DFT results

compound  space group  system  theory  remark  formation energy [eV]
Pt7Ag  Fm-3m, #225  neutral Ag antisite on the Pt site (next to 12 Pt), 32-atom cell, Pt-rich  r2SCAN  -  0.5
Au4CuInSn6  R3, #146  neutral missing Au atom (site 4 of 4), 24-atom cell, from the pure elements  PBEsol  -  0.8
Mg6ZnIn2  P-62m  neutral In-on-Mg antisite (13-fold site), 27-atom cell, from the pure elements  HSE06  doubtful: it includes the strain energy of another functional's geometry  0.3
HfZr3Al2C2  P3m1, #156  neutral C self-interstitial, 32-atom cell, from the pure elements  LAK  doubtful: it includes the strain energy of another functional's geometry  1.2
Ga4PAs2Sb  Amm2, #38  neutral missing Ga atom (next to 2 As, 1 P and 1 Sb), 32-atom cell, from the pure elements  HSE06  doubtful: it includes the strain energy of another functional's geometry  3.2
MgCd2S3  Cm  neutral S vacancy (site 2 of 6), 36-atom cell, from the pure elements  PBEsol  -  2.7
Y2Pd4Ga3Ge  P-4m2, #115  neutral missing Pd atom (site 3 of 3), 30-atom cell, from the pure elements  BEEF-vdW  doubtful: it includes the strain energy of another functional's geometry  1.0
cadmium tin arsenide  P-4m2, #115  neutral Cd antisite on the As site, 32-atom cell, from the pure elements  SevenNet-l3i5 (machine-learned potential)  -  1.1
Ti4ZnInN2  P-6m2  neutral Zn-on-In antisite, 32-atom cell, from the pure elements  r2SCAN  -  0.1
Ga2STe2  Imm2, #44  neutral Ga antisite on the Te site, 35-atom cell, from the pure elements  HSE06  doubtful: it includes the strain energy of another functional's geometry  2.3
ordered In0.875Al0.125N  P3m1, #156  neutral O interstitial defect, 48-atom cell, from the pure elements  MS-PBEl  doubtful: it includes the strain energy of another functional's geometry  -0.9
ZrTi3CrC5  R3m, #160  neutral Ti antisite on the Cr site, 40-atom cell, from the pure elements  PBEsol  -  -1.9